According to TASK, nitrogen on the oxygen site with added hydrogen near the interface of a-Al₂O₃ on a-InGaZnO₄ (depth in a-InGaZnO₄ = 6.6 Å, relative to interface 2) (remark: one site in one model; shallow levels aren't counted; the passivant doesn't stay bonded at the defect; includes a wider rearrangement of the stack; a more oxidized form may be more stable; its depth differs with its charge) has a q(EF = E_VBM), a-InGaZnO₄ of 6 e and a stable charge state with the Fermi level at the conduction band minimum of a-InGaZnO₄ of 0.00 e.
According to r²SCAN, V_O + N near the interface of a-SiO₂ on a-InGaZnO₄ (depth in a-InGaZnO₄ = 1.3 Å, relative to interface 1) (remark: one site in one model; shallow levels aren't counted; the passivant doesn't stay bonded at the defect; includes a wider rearrangement of the stack; a more oxidized form may be more stable) has a q(EF = E_VBM), a-InGaZnO₄ of 5 e.